## rhombohedral ordered Hf0.25Zr0.75Se2 in R-3m
r2SCAN+D3(BJ) results
polycrystalline shear modulus in the Voigt-Reuss-Hill approximation: 17.45 GPa
polycrystalline Young's modulus (Hill): 44.60 GPa
C11: 117.8 GPa
C12: 24.48 GPa
C13: 9.24 GPa
C33: 34.79 GPa

## cubic RhInBi in F-43m, (110) surface, slab thickness = 16.0 Å
LDA results
electronic density of states near the Fermi level (within about 0.2 eV): 0.500 states/eV per atom

## tetragonal TiPd5Cu2 in I4/mmm, (100) surface, slab thickness = 9.8 Å
r2SCAN+SOC results
vacuum work function: 4.64 eV

## trigonal Co2N (dicobalt nitride) in P-31m, (11-20) surface, slab thickness = 9.3 Å
PBEsol results
surface formation energy: 2.16 J/m2

## GdPd4In in F-43m
r2SCAN results
E_f: -0.68 eV per atom

## monoclinic Sc4PSe2S in P2/m
TASK results
electronic density of states near the Fermi level (within about 0.4 eV): 0.429 states/eV per atom

## LaPd2GaGe in P4/nmm, (100) surface, 8.6 Å film
r2SCAN results
electronic density of states near the Fermi level (within about 0.2 eV): 0.569 states/eV per atom

## triclinic InAlGaAs2Sb in P1
PET-OMAD-S (machine-learned potential) results
E_f: -0.23 eV per atom